Simulation summary

- Rh5Ge3 (rhodium germanide) (#166), (0001)-oriented surface: DFT (r2SCAN) r2SCAN E_ads(CH4, molecular) -0.11 eV